Relaxed structures from a DFT study of Ru substituting for Si at the (101) twin boundary in MnP-type NiSi

They can include metastable forms and reference structures, such as a clean host or a free molecule. Learned potentials proposed many of the starting structures, and made any amorphous part.

A periodic cell (Ni112RuSi111), relaxed in r2SCAN with the first 40 atoms held:
224
Lattice="6.6893 7.5588 0 -6.6893 7.5588 0 0 0 26.6576" pbc="T T T"
Si -4.18 5.128 0.208
Si 2.509 5.129 0.208
Si -0.836 4.463 0.3
Ni -2.244 6.385 0.345
Ni 0.572 6.385 0.345
Ni 4.445 6.385 0.345
Si -0.836 12.023 0.3
Ni 0.572 13.943 0.345
Ni -2.636 4.137 1.7
Ni 0.964 4.137 1.699
Ni -2.636 11.696 1.7
Ni 0.964 11.696 1.699
Si 0.841 1.821 1.822
Ni -4.182 7.773 1.778
Ni 2.507 7.773 1.778
Si -2.514 9.378 1.822
Si 0.841 9.38 1.822
Si 4.175 9.378 1.822
Ni -0.835 7.816 1.908
Ni 5.854 7.816 1.908
Ni -0.835 4.036 24.75
Ni -0.835 11.595 24.75
Si -2.514 5.599 24.836
Si 0.841 5.6 24.835
Si 4.175 5.599 24.836
Si 0.841 13.159 24.835
Ni 2.507 3.994 24.88
Ni 2.507 11.553 24.88
Ni -5.725 7.917 24.958
Ni -2.636 7.916 24.958
Ni 0.964 7.916 24.958
Ni 4.053 7.916 24.958
Ni -2.244 2.605 26.313
Ni 0.572 2.605 26.313
Ni -2.244 10.165 26.313
Ni 0.572 10.164 26.313
Si -0.836 8.243 26.357
Si 5.853 8.243 26.357
Si -4.18 8.908 26.449
Si 2.509 8.908 26.449
Si -2.508 6.303 2.583
Si 0.831 6.304 2.585
Si 4.182 6.305 2.583
Si 0.831 13.86 2.583
Si -0.838 4.369 3.192
Si -0.837 11.928 3.188
Si 2.507 4.408 3.312
Si 2.508 11.961 3.314
Si -4.185 8.863 3.824
Si 2.507 8.865 3.833
Si -0.842 1.307 3.881
Si -0.834 8.863 3.881
Ni -2.507 2.868 4.034
Ni 0.829 2.87 4.015
Ni -2.506 10.427 4.016
Ni 0.829 10.426 4.029
Ni -4.187 6.609 4.128
Ni -0.839 6.576 4.136
Ni 2.507 6.617 4.136
Ni -0.837 14.135 4.134
Ni -5.859 8.217 5.441
Ni -2.517 8.215 5.438
Ni -0.831 4.372 5.499
Ni 2.507 4.384 5.538
Ni 0.837 8.227 5.469
Ni 4.184 8.227 5.469
Ni -0.842 11.925 5.492
Ni 2.507 11.919 5.539
Si -2.512 5.948 5.669
Si 0.831 5.968 5.687
Si 4.188 5.963 5.677
Si 0.83 13.509 5.681
Si -2.498 2.87 6.31
Si 0.838 2.862 6.282
Si -2.508 10.418 6.278
Si 0.818 10.433 6.308
Si -0.814 0.951 7.048
Si -4.194 8.507 6.999
Si -0.854 8.506 7.027
Si 2.504 8.502 7.04
Si -4.193 5.399 7.638
Si -0.853 5.407 7.625
Si 2.508 5.437 7.638
Si -0.856 12.951 7.623
Ni 2.518 3.168 7.834
Ni -5.868 6.967 7.794
Ni -2.521 6.985 7.762
Ni 0.813 7.006 7.812
Ni 4.189 7.003 7.792
Ni -0.806 3.148 7.867
Ni -0.878 10.7 7.877
Ni 2.498 10.7 7.876
Ni -2.515 4.731 9.181
Ni 0.83 4.848 9.155
Ni 4.165 4.765 9.195
Ni -4.151 8.47 9.217
Ni 0.813 12.337 9.2
Ni -0.782 0.952 9.319
Ni -0.891 8.507 9.298
Ni 2.48 8.502 9.305
Si 0.934 2.571 9.453
Si 0.794 10.045 9.455
Si 4.186 10.041 9.467
Si -2.586 10.067 9.554
Si -2.521 6.937 9.99
Si 4.195 6.981 10.023
Si -5.784 6.944 10.072
Si 0.803 7.034 10.135
Si -4.194 4.998 10.748
Si 2.485 5.106 10.746
Si -0.856 5.081 10.751
Si -0.869 12.589 10.778
Ni 0.809 3.735 11.376
Ni 0.788 11.089 11.426
Ru 1.089 1.25 11.493
Si -1.055 1.976 11.533
Ni -2.53 3.604 11.546
Si -0.959 9.559 11.516
Si 2.477 9.558 11.513
Ni -2.587 11.206 11.547
Ni -0.997 7.227 11.632
Ni 2.624 7.249 11.627
Ni -3.894 7.04 11.712
Ni 5.707 7.166 11.676
Ni -0.56 4.984 13.022
Ni 2.252 4.993 12.998
Si 0.824 6.908 13.013
Ni 2.273 12.422 13.012
Ni -0.534 12.524 13.024
Si 4.19 6.196 13.123
Si -5.773 6.827 13.077
Si -2.477 6.15 13.195
Si 0.918 3.044 13.503
Si -2.542 10.003 13.484
Si 4.175 10.064 13.568
Si 0.807 10.628 13.634
Ni -0.6 1.164 13.677
Ni -4.371 8.706 13.74
Ni -0.598 8.736 13.678
Ni 2.25 8.748 13.68
Ni -0.878 3.407 15.026
Ni 2.632 3.421 15.041
Ni -0.987 10.96 15.032
Ni -2.525 7.324 15.146
Ni 4.204 7.342 15.108
Ni 2.605 10.952 15.062
Si -4.189 5.71 15.162
Si -0.828 5.732 15.181
Si 2.52 5.743 15.16
Ni 0.837 7.304 15.234
Si -0.853 13.272 15.182
Ni -5.863 7.275 15.266
Si -0.809 1.254 15.915
Si -4.179 8.808 15.942
Si -0.842 8.802 15.917
Si 2.509 8.797 15.925
Si 0.863 3.17 16.538
Si 0.816 10.731 16.535
Si -2.479 3.151 16.62
Si -2.514 10.702 16.654
Si -2.503 6.238 17.177
Si 0.843 6.26 17.216
Si 4.188 6.259 17.166
Si 0.837 13.793 17.239
Ni -0.813 4.682 17.359
Ni 2.509 4.694 17.363
Ni -0.838 12.236 17.376
Ni 2.51 12.232 17.365
Ni 0.841 0.965 17.492
Ni -2.505 8.497 17.483
Ni 0.832 8.537 17.48
Ni 4.2 8.509 17.464
Ni 0.841 3.187 18.841
Ni -4.173 6.892 18.796
Ni -0.838 6.899 18.798
Ni 2.519 6.909 18.791
Ni 5.848 6.897 18.804
Ni 0.832 10.747 18.841
Ni -2.494 3.187 18.864
Ni -2.512 10.746 18.884
Si -0.83 1.599 19.031
Si -4.18 9.159 19.024
Si -0.837 9.16 19.032
Si 2.514 9.175 19.003
Si -0.827 4.695 19.632
Si 2.508 4.704 19.629
Si 2.513 12.25 19.628
Si -0.835 12.252 19.642
Si -5.853 6.626 20.363
Si -2.502 6.621 20.368
Si 0.837 6.63 20.361
Si 4.183 6.623 20.369
Si 0.84 2.163 20.974
Si -2.508 9.715 20.987
Si 0.837 9.723 20.968
Si 4.187 9.718 20.976
Ni -4.178 8.13 21.123
Ni 2.511 8.14 21.115
Ni -2.508 4.421 21.204
Ni 0.845 4.426 21.203
Ni -0.832 8.136 21.162
Ni 5.857 8.135 21.162
Ni -2.516 11.982 21.21
Ni 0.846 11.983 21.202
Ni -0.835 2.788 22.52
Ni -0.834 10.348 22.521
Ni -4.182 10.384 22.529
Ni 2.509 10.383 22.523
Ni -5.857 6.639 22.634
Ni -2.502 6.639 22.634
Ni 0.832 6.641 22.632
Ni 4.185 6.64 22.634
Si -4.179 5.076 22.829
Si -0.834 5.076 22.773
Si 2.508 5.078 22.831
Si -0.835 12.635 22.773
Si -4.181 8.179 23.347
Si 2.508 8.179 23.343
Si -0.835 8.144 23.468
Si 5.854 8.144 23.467
Si 0.832 2.521 24.074
Si -2.506 10.082 24.075
Si 0.834 10.08 24.074
Si 4.184 10.081 24.074

A periodic cell (Ni112RuSi111), relaxed in r2SCAN with the first 40 atoms held:
224
Lattice="6.6893 7.5588 0 -6.6893 7.5588 0 0 0 26.6576" pbc="T T T"
Si -4.18 5.128 0.208
Si 2.509 5.129 0.208
Si -0.836 4.463 0.3
Ni -2.244 6.385 0.345
Ni 0.572 6.385 0.345
Ni 4.445 6.385 0.345
Si -0.836 12.023 0.3
Ni 0.572 13.943 0.345
Ni -2.636 4.137 1.7
Ni 0.964 4.137 1.699
Ni -2.636 11.696 1.7
Ni 0.964 11.696 1.699
Si 0.841 1.821 1.822
Ni -4.182 7.773 1.778
Ni 2.507 7.773 1.778
Si -2.514 9.378 1.822
Si 0.841 9.38 1.822
Si 4.175 9.378 1.822
Ni -0.835 7.816 1.908
Ni 5.854 7.816 1.908
Ni -0.835 4.036 24.75
Ni -0.835 11.595 24.75
Si -2.514 5.599 24.836
Si 0.841 5.6 24.835
Si 4.175 5.599 24.836
Si 0.841 13.159 24.835
Ni 2.507 3.994 24.88
Ni 2.507 11.553 24.88
Ni -5.725 7.917 24.958
Ni -2.636 7.916 24.958
Ni 0.964 7.916 24.958
Ni 4.053 7.916 24.958
Ni -2.244 2.605 26.313
Ni 0.572 2.605 26.313
Ni -2.244 10.165 26.313
Ni 0.572 10.164 26.313
Si -0.836 8.243 26.357
Si 5.853 8.243 26.357
Si -4.18 8.908 26.449
Si 2.509 8.908 26.449
Si -2.505 6.303 2.584
Si 0.833 6.302 2.582
Si 4.184 6.304 2.583
Si 0.832 13.863 2.585
Si -0.836 4.366 3.192
Si -0.836 11.931 3.192
Si 2.509 4.406 3.311
Si 2.508 11.963 3.314
Si -4.184 8.863 3.826
Si 2.512 8.866 3.824
Si -0.837 1.305 3.889
Si -0.833 8.863 3.88
Ni -2.504 2.868 4.033
Ni 0.832 2.867 4.029
Ni -2.505 10.427 4.017
Ni 0.83 10.43 4.016
Ni -4.181 6.612 4.131
Ni -0.832 6.573 4.134
Ni 2.508 6.612 4.127
Ni -0.837 14.14 4.141
Ni -2.51 8.216 5.438
Ni 0.856 8.218 5.441
Ni -0.832 4.362 5.497
Ni 2.516 4.365 5.533
Ni -5.842 8.228 5.468
Ni 4.166 8.229 5.469
Ni -0.834 11.942 5.498
Ni 2.506 11.931 5.541
Si -2.502 5.949 5.67
Si 0.842 5.951 5.681
Si 4.177 5.964 5.677
Si 0.84 13.527 5.688
Si -2.514 2.871 6.309
Si 0.847 2.874 6.307
Si -2.507 10.418 6.278
Si 0.829 10.422 6.283
Si -4.164 8.512 7.032
Si -0.822 8.501 6.994
Si 5.857 8.497 7.036
Si 2.487 8.517 7.054
Si -4.168 5.417 7.639
Si -0.828 5.393 7.624
Si 2.524 5.4 7.636
Si -0.84 12.989 7.624
Ni -5.838 7.007 7.812
Ni -2.497 6.986 7.762
Ni 0.846 6.968 7.794
Ni 4.171 7.003 7.792
Ni -0.849 10.725 7.828
Ni -0.83 3.139 7.872
Ni 2.547 3.145 7.881
Ni 2.476 10.711 7.873
Ni -2.499 4.732 9.181
Ni 0.854 4.78 9.2
Ni 4.199 4.766 9.196
Ni -0.866 8.471 9.215
Ni 0.838 12.409 9.156
Ni -0.81 0.944 9.305
Ni -4.126 8.509 9.298
Ni 2.452 8.514 9.321
Si 0.876 2.487 9.456
Si 4.175 10.043 9.469
Si 0.734 10.132 9.453
Si -2.43 10.068 9.555
Si -2.496 6.94 9.991
Si 4.165 6.982 10.023
Si 0.764 6.945 10.072
Si -5.822 7.036 10.136
Si -0.814 12.667 10.747
Si -0.824 5 10.75
Si 2.54 5.032 10.778
Si -4.161 5.082 10.751
Ni 0.882 3.532 11.426
Ni 0.862 11.295 11.377
Si -0.807 2 11.513
Ni -2.489 3.606 11.548
Ru 0.577 8.81 11.491
Si 2.721 9.542 11.536
Si -4.061 9.561 11.516
Ni -2.43 11.206 11.547
Ni -4.021 7.228 11.632
Ni 5.735 7.251 11.629
Ni -1.127 7.042 11.716
Ni 2.652 7.17 11.675
Ni -0.6 4.865 13.014
Ni 2.203 4.968 13.024
Si -5.841 6.91 13.012
Ni 2.23 12.544 13.023
Ni -0.582 12.554 12.999
Si 4.168 6.197 13.123
Si 0.755 6.829 13.077
Si -2.542 6.145 13.196
Si -2.474 10 13.483
Si 0.753 10.607 13.505
Si 0.865 3.071 13.635
Si 4.186 10.061 13.569
Ni -0.579 1.191 13.68
Ni -4.421 8.738 13.678
Ni -0.642 8.709 13.742
Ni 2.267 8.726 13.677
Ni 2.66 3.401 15.033
Ni -0.963 10.983 15.041
Ni 2.549 10.966 15.027
Ni -0.933 3.395 15.06
Ni -2.494 7.324 15.144
Ni 4.154 7.343 15.107
Si -4.192 5.733 15.181
Si -0.83 5.711 15.163
Si 2.521 5.713 15.183
Ni -5.856 7.305 15.234
Si -0.852 13.304 15.16
Ni 0.844 7.276 15.267
Si -0.837 1.24 15.925
Si -4.174 8.801 15.917
Si -0.838 8.81 15.942
Si 2.48 8.814 15.916
Si 0.854 3.173 16.535
Si 0.807 10.73 16.538
Si -2.537 3.153 16.62
Si -2.503 10.703 16.655
Si -2.514 6.239 17.177
Si 0.834 6.235 17.24
Si 4.173 6.26 17.166
Si 0.827 13.82 17.216
Ni -0.838 4.673 17.365
Ni 2.511 4.678 17.376
Ni 2.486 12.242 17.358
Ni -0.837 12.254 17.363
Ni 0.839 0.98 17.48
Ni -2.508 8.498 17.483
Ni 0.829 8.524 17.492
Ni 4.165 8.51 17.463
Ni 0.834 3.188 18.84
Ni -4.181 6.903 18.794
Ni -0.847 6.89 18.8
Ni 2.511 6.901 18.8
Ni 5.84 6.906 18.796
Ni 0.825 10.746 18.841
Ni -2.524 3.188 18.863
Ni -2.506 10.746 18.884
Si -0.845 1.609 19.016
Si -4.184 9.168 19.018
Si -0.839 9.152 19.038
Si 2.499 9.166 19.017
Si -0.841 4.686 19.633
Si 2.507 4.699 19.638
Si -0.836 12.258 19.634
Si 2.499 12.26 19.627
Si -5.862 6.63 20.36
Si -2.512 6.622 20.368
Si 0.828 6.627 20.364
Si 4.182 6.623 20.369
Si 0.833 2.164 20.968
Si -2.507 9.715 20.987
Si 0.832 9.723 20.973
Si 4.176 9.718 20.975
Ni -4.185 8.135 21.12
Ni 2.506 8.134 21.12
Ni -2.521 4.422 21.204
Ni 0.837 4.424 21.202
Ni -0.837 8.132 21.166
Ni 5.851 8.141 21.155
Ni -2.512 11.982 21.21
Ni 0.839 11.986 21.203
Ni -0.84 2.789 22.518
Ni -0.837 10.348 22.524
Ni -4.185 10.384 22.526
Ni 2.505 10.383 22.526
Ni -5.861 6.642 22.632
Ni -2.508 6.639 22.634
Ni 0.828 6.639 22.634
Ni 4.184 6.64 22.635
Si -4.184 5.077 22.829
Si -0.84 5.076 22.772
Si 2.506 5.077 22.829
Si -0.837 12.636 22.775
Si -4.183 8.18 23.345
Si 2.507 8.178 23.345
Si -0.837 8.144 23.47
Si 5.852 8.145 23.465
Si 0.83 2.522 24.073
Si -2.507 10.082 24.075
Si 0.832 10.08 24.075
Si 4.181 10.081 24.074

A periodic cell (Ni112RuSi111), relaxed in r2SCAN with the first 40 atoms held:
224
Lattice="6.6893 7.5588 0 -6.6893 7.5588 0 0 0 26.6576" pbc="T T T"
Si -4.18 5.128 0.208
Si 2.509 5.129 0.208
Si -0.836 4.463 0.3
Ni -2.244 6.385 0.345
Ni 0.572 6.385 0.345
Ni 4.445 6.385 0.345
Si -0.836 12.023 0.3
Ni 0.572 13.943 0.345
Ni -2.636 4.137 1.7
Ni 0.964 4.137 1.699
Ni -2.636 11.696 1.7
Ni 0.964 11.696 1.699
Si 0.841 1.821 1.822
Ni -4.182 7.773 1.778
Ni 2.507 7.773 1.778
Si -2.514 9.378 1.822
Si 0.841 9.38 1.822
Si 4.175 9.378 1.822
Ni -0.835 7.816 1.908
Ni 5.854 7.816 1.908
Ni -0.835 4.036 24.75
Ni -0.835 11.595 24.75
Si -2.514 5.599 24.836
Si 0.841 5.6 24.835
Si 4.175 5.599 24.836
Si 0.841 13.159 24.835
Ni 2.507 3.994 24.88
Ni 2.507 11.553 24.88
Ni -5.725 7.917 24.958
Ni -2.636 7.916 24.958
Ni 0.964 7.916 24.958
Ni 4.053 7.916 24.958
Ni -2.244 2.605 26.313
Ni 0.572 2.605 26.313
Ni -2.244 10.165 26.313
Ni 0.572 10.164 26.313
Si -0.836 8.243 26.357
Si 5.853 8.243 26.357
Si -4.18 8.908 26.449
Si 2.509 8.908 26.449
Si -2.504 6.306 2.587
Si 0.832 6.307 2.584
Si 4.181 6.306 2.587
Si 0.831 13.861 2.587
Si -0.833 4.38 3.198
Si -0.838 11.929 3.196
Si 2.504 4.416 3.318
Si 2.509 11.965 3.316
Si -4.187 8.861 3.828
Si 2.511 8.872 3.826
Si -0.832 1.301 3.885
Si -0.839 8.873 3.881
Ni -2.493 2.875 4.018
Ni 0.829 2.874 4.02
Ni -2.516 10.432 4.018
Ni 0.83 10.436 4.02
Ni -4.181 6.609 4.138
Ni -0.831 6.586 4.145
Ni 2.501 6.62 4.138
Ni -0.839 14.132 4.144
Ni -2.516 8.221 5.447
Ni 4.178 8.219 5.448
Ni -0.812 4.395 5.51
Ni 2.483 4.397 5.549
Ni -5.847 8.22 5.46
Ni 0.843 8.248 5.451
Ni -0.839 11.939 5.505
Ni 2.514 11.941 5.543
Si -2.495 5.958 5.692
Si 0.835 6.006 5.731
Si 4.17 5.956 5.69
Si 0.836 13.522 5.701
Si -2.489 2.866 6.276
Si 0.833 2.868 6.291
Si -2.526 10.428 6.276
Si 0.834 10.439 6.297
Si -0.829 0.941 7.029
Si -4.187 8.507 7.033
Si -0.836 8.504 7.026
Si 2.509 8.509 7.032
Si -0.85 12.967 7.646
Si -4.17 5.414 7.66
Si -0.801 5.436 7.671
Si 2.468 5.443 7.685
Ni -0.836 3.151 7.848
Ni -5.856 6.973 7.835
Ni -2.521 6.993 7.786
Ni 4.191 6.992 7.785
Ni -0.872 10.726 7.825
Ni 2.543 10.728 7.832
Ni 2.505 3.155 7.852
Ni 0.832 7.027 7.862
Ni 0.832 4.749 9.183
Ni -2.455 4.766 9.205
Ni 4.133 4.766 9.204
Ni 0.835 12.289 9.176
Ni -0.808 0.916 9.311
Ni -4.209 8.476 9.311
Ni -0.999 8.54 9.254
Ni 2.672 8.539 9.256
Si 0.835 9.965 9.264
Si 0.835 2.504 9.428
Si -2.586 10.102 9.477
Si 4.258 10.101 9.479
Si -2.494 6.938 10.031
Si 4.168 6.935 10.03
Si -5.854 6.938 10.156
Si -4.185 4.974 10.733
Si -0.831 12.533 10.734
Si -0.728 5.226 10.754
Si 2.398 5.223 10.751
Ru 0.835 8.369 11.082
Ni 0.835 3.548 11.411
Ni 0.836 11.005 11.389
Si -0.79 1.937 11.521
Si -4.228 9.497 11.521
Si -1.073 9.566 11.51
Si 2.743 9.568 11.512
Ni -2.392 3.622 11.582
Ni -4.047 7.16 11.644
Ni 5.718 7.16 11.645
Ni -2.624 11.181 11.58
Ni -1.267 7.174 11.862
Ni 2.938 7.175 11.858
Ni -0.538 4.899 13.015
Ni 2.21 4.899 13.014
Si -5.853 6.846 13.025
Si 0.836 6.815 12.979
Ni -0.507 12.444 12.978
Ni 2.177 12.443 12.978
Si -2.57 5.947 13.17
Si 4.24 5.951 13.17
Si -2.538 9.911 13.548
Si 4.211 9.909 13.549
Si 0.837 3.05 13.627
Ni -0.542 1.135 13.689
Ni -4.474 8.694 13.689
Ni -0.545 8.749 13.65
Ni 2.218 8.747 13.651
Si 0.836 10.654 13.667
Ni -0.963 3.366 15.041
Ni 2.636 3.366 15.043
Ni -0.977 10.945 15.032
Ni 2.649 10.944 15.033
Ni -2.502 7.285 15.072
Ni 4.173 7.286 15.073
Si -4.192 5.698 15.157
Si -0.834 5.684 15.171
Si 2.505 5.684 15.171
Ni -5.854 7.255 15.248
Ni 0.836 7.26 15.203
Si -0.828 13.257 15.157
Si -0.84 1.202 15.924
Si -4.176 8.76 15.924
Si -0.828 8.771 15.892
Si 2.501 8.77 15.893
Si 0.836 3.143 16.53
Si 0.835 10.715 16.518
Si -2.507 3.114 16.651
Si -2.507 10.672 16.652
Si -2.497 6.228 17.152
Si 0.836 6.228 17.203
Si 4.171 6.228 17.153
Si 0.836 13.781 17.233
Ni -0.827 4.657 17.36
Ni 2.501 4.658 17.36
Ni -0.839 12.225 17.353
Ni 2.512 12.225 17.352
Ni 0.836 0.946 17.475
Ni -2.492 8.472 17.46
Ni 0.835 8.511 17.459
Ni 4.168 8.472 17.46
Ni 0.834 3.165 18.833
Ni -4.167 6.884 18.783
Ni -0.836 6.88 18.788
Ni 2.507 6.884 18.783
Ni 5.838 6.881 18.787
Ni 0.834 10.732 18.824
Ni -2.512 3.173 18.875
Ni -2.506 10.732 18.876
Si -0.842 1.582 19.02
Si -4.178 9.148 19.007
Si -0.832 9.142 19.023
Si 2.501 9.149 19.008
Si -0.832 4.677 19.632
Si 2.505 4.683 19.627
Si -0.835 12.24 19.628
Si 2.507 12.245 19.623
Si -5.857 6.619 20.352
Si -2.502 6.61 20.361
Si 0.833 6.612 20.36
Si 4.178 6.61 20.361
Si 0.836 2.151 20.966
Si -2.506 9.703 20.979
Si 0.836 9.715 20.964
Si 4.181 9.704 20.979
Ni -4.18 8.121 21.114
Ni 2.506 8.122 21.114
Ni -2.514 4.411 21.202
Ni 0.842 4.412 21.2
Ni -0.832 8.125 21.156
Ni 5.854 8.124 21.155
Ni -2.514 11.97 21.203
Ni 0.842 11.976 21.194
Ni -0.836 2.783 22.517
Ni -0.835 10.343 22.517
Ni -4.183 10.377 22.523
Ni 2.505 10.378 22.523
Ni -5.859 6.635 22.627
Ni -2.504 6.633 22.629
Ni 0.83 6.634 22.63
Ni 4.184 6.633 22.629
Si -4.182 5.072 22.826
Si -0.837 5.07 22.77
Si 2.507 5.07 22.827
Si -0.836 12.63 22.77
Si -4.181 8.173 23.341
Si 2.507 8.174 23.342
Si -0.836 8.14 23.464
Si 5.853 8.14 23.463
Si 0.832 2.519 24.072
Si -2.506 10.08 24.072
Si 0.832 10.078 24.072
Si 4.183 10.08 24.072

A periodic cell (Ni112RuSi111), relaxed in r2SCAN with the first 40 atoms held:
224
Lattice="6.6893 7.5588 0 -6.6893 7.5588 0 0 0 26.6576" pbc="T T T"
Si -4.18 5.128 0.208
Si 2.509 5.129 0.208
Si -0.836 4.463 0.3
Ni -2.244 6.385 0.345
Ni 0.572 6.385 0.345
Ni 4.445 6.385 0.345
Si -0.836 12.023 0.3
Ni 0.572 13.943 0.345
Ni -2.636 4.137 1.7
Ni 0.964 4.137 1.699
Ni -2.636 11.696 1.7
Ni 0.964 11.696 1.699
Si 0.841 1.821 1.822
Ni -4.182 7.773 1.778
Ni 2.507 7.773 1.778
Si -2.514 9.378 1.822
Si 0.841 9.38 1.822
Si 4.175 9.378 1.822
Ni -0.835 7.816 1.908
Ni 5.854 7.816 1.908
Ni -0.835 4.036 24.75
Ni -0.835 11.595 24.75
Si -2.514 5.599 24.836
Si 0.841 5.6 24.835
Si 4.175 5.599 24.836
Si 0.841 13.159 24.835
Ni 2.507 3.994 24.88
Ni 2.507 11.553 24.88
Ni -5.725 7.917 24.958
Ni -2.636 7.916 24.958
Ni 0.964 7.916 24.958
Ni 4.053 7.916 24.958
Ni -2.244 2.605 26.313
Ni 0.572 2.605 26.313
Ni -2.244 10.165 26.313
Ni 0.572 10.164 26.313
Si -0.836 8.243 26.357
Si 5.853 8.243 26.357
Si -4.18 8.908 26.449
Si 2.509 8.908 26.449
Si -2.506 6.303 2.585
Si 0.833 6.302 2.587
Si 4.183 6.302 2.586
Si 0.83 13.862 2.587
Si -0.839 4.367 3.192
Si -0.836 11.925 3.197
Si 2.508 4.4 3.318
Si 2.51 11.962 3.314
Si -4.182 8.863 3.83
Si 2.508 8.856 3.829
Si -0.839 1.297 3.886
Si -0.837 8.86 3.887
Ni -2.506 2.861 4.022
Ni 0.825 2.865 4.022
Ni -2.504 10.424 4.029
Ni 0.833 10.423 4.024
Ni -4.181 6.609 4.133
Ni -0.838 6.572 4.139
Ni 2.51 6.604 4.137
Ni -0.841 14.127 4.143
Ni -0.843 4.361 5.497
Ni 2.508 4.365 5.546
Ni -5.846 8.207 5.452
Ni -2.515 8.218 5.46
Ni 0.843 8.206 5.452
Ni 4.174 8.21 5.455
Ni -0.833 11.924 5.505
Ni 2.515 11.919 5.54
Si 0.831 5.941 5.683
Si -2.507 5.958 5.693
Si 4.183 5.955 5.713
Si 0.84 13.5 5.683
Si -2.507 2.848 6.291
Si 0.817 2.847 6.291
Si -2.506 10.424 6.306
Si 0.851 10.404 6.293
Si -4.177 8.498 7.031
Si -0.841 8.492 7.025
Si 2.515 8.474 7.042
Si 5.848 8.47 7.032
Si -4.161 5.383 7.647
Si -0.86 5.376 7.633
Si 2.497 5.405 7.667
Si -0.826 12.955 7.654
Ni -5.83 6.97 7.782
Ni -2.509 6.979 7.835
Ni 0.807 6.97 7.781
Ni 4.183 6.965 7.825
Ni -0.852 3.117 7.864
Ni 2.475 3.132 7.857
Ni -0.804 10.687 7.854
Ni 2.522 10.678 7.87
Ni -2.507 12.267 9.1
Ni -2.508 4.739 9.202
Ni 0.804 4.745 9.199
Ni 0.867 12.303 9.201
Ni -0.772 0.917 9.292
Ni -4.162 8.489 9.305
Ni -0.856 8.49 9.305
Ni 2.443 8.475 9.298
Si -2.509 10.055 9.427
Si 0.845 2.501 9.5
Si 4.181 9.925 9.481
Si 0.826 10.06 9.504
Si -5.853 6.952 10.02
Si 0.828 6.952 10.017
Si -2.509 6.974 10.155
Ru 4.193 6.842 10.51
Si 2.512 5.147 10.701
Si -0.837 12.697 10.704
Si -4.154 5.037 10.766
Si -0.861 5.038 10.765
Ni -2.506 3.495 11.432
Ni -2.512 11.14 11.392
Si -0.812 1.944 11.478
Si -4.179 9.545 11.506
Si -0.841 9.549 11.507
Si 2.486 9.505 11.481
Ni 0.857 3.609 11.56
Ni -4.323 7.21 11.648
Ni -0.695 7.213 11.649
Ni 0.816 11.169 11.565
Ni 2.076 7.269 11.829
Ni 6.296 7.271 11.844
Si 4.181 7.031 12.92
Ni -3.843 4.946 13.005
Ni -1.169 4.949 13.005
Ni 2.796 5.001 12.974
Si -2.509 6.916 13.015
Ni -1.128 12.558 12.975
Si 0.772 6.051 13.171
Si 0.903 13.594 13.171
Si 0.841 2.402 13.524
Si 0.832 9.957 13.526
Si -2.511 10.706 13.613
Si -2.508 3.109 13.666
Ni -3.884 8.771 13.673
Ni -1.134 8.771 13.673
Ni 2.784 8.793 13.704
Ni 5.578 8.797 13.706
Ni -0.695 3.437 15.046
Ni 2.378 3.431 15.024
Ni -0.708 10.988 15.023
Ni 2.367 10.995 15.046
Ni -5.859 7.344 15.088
Ni 0.836 7.347 15.091
Si 2.507 5.744 15.153
Si -4.177 5.751 15.169
Si -0.842 5.751 15.169
Ni -2.509 7.313 15.239
Ni 4.183 7.301 15.196
Si -0.838 13.298 15.156
Si -0.836 1.265 15.929
Si -4.182 8.823 15.909
Si -0.837 8.823 15.91
Si 2.51 8.822 15.928
Si -2.508 3.201 16.522
Si -2.509 10.763 16.516
Si 0.847 3.168 16.652
Si 0.825 10.726 16.651
Si -2.509 6.275 17.224
Si 0.842 6.275 17.157
Si 4.182 6.278 17.198
Si 0.829 13.833 17.157
Ni -0.838 4.708 17.353
Ni 2.519 4.709 17.355
Ni -0.847 12.266 17.355
Ni 2.51 12.268 17.353
Ni 0.839 0.962 17.469
Ni 0.832 8.521 17.469
Ni -2.508 8.562 17.466
Ni 4.183 8.554 17.47
Ni -2.509 3.209 18.831
Ni -4.19 6.921 18.785
Ni -0.829 6.918 18.79
Ni 2.506 6.922 18.784
Ni 5.855 6.919 18.788
Ni -2.509 10.764 18.83
Ni 0.836 3.21 18.878
Ni 0.832 10.769 18.877
Si -0.839 1.621 19.024
Si -4.18 9.185 19.012
Si -0.84 9.177 19.024
Si 2.508 9.187 19.011
Si -0.839 4.713 19.628
Si 2.514 4.721 19.624
Si -0.842 12.273 19.628
Si 2.51 12.277 19.623
Si -5.859 6.638 20.361
Si -2.506 6.644 20.357
Si 0.835 6.639 20.361
Si 4.184 6.643 20.359
Si 0.836 2.171 20.979
Si -2.507 9.737 20.965
Si 0.835 9.73 20.979
Si 4.182 9.739 20.964
Ni -4.18 8.148 21.114
Ni 2.511 8.149 21.113
Ni -2.514 4.44 21.196
Ni 0.843 4.437 21.2
Ni -0.836 8.148 21.155
Ni 5.852 8.149 21.154
Ni -2.514 11.997 21.198
Ni 0.84 11.995 21.2
Ni -0.839 2.795 22.518
Ni -4.18 10.39 22.524
Ni -0.839 10.353 22.519
Ni 2.509 10.39 22.524
Ni -5.86 6.646 22.629
Ni -2.505 6.646 22.63
Ni 0.831 6.646 22.629
Ni 4.185 6.646 22.631
Si -4.182 5.083 22.829
Si -0.837 5.082 22.773
Si 2.509 5.082 22.829
Si -0.837 12.64 22.773
Si -4.181 8.182 23.343
Si 2.509 8.183 23.342
Si -0.837 8.147 23.464
Si 5.852 8.148 23.464
Si 0.832 2.523 24.073
Si -2.506 10.082 24.074
Si 0.832 10.082 24.073
Si 4.183 10.082 24.074
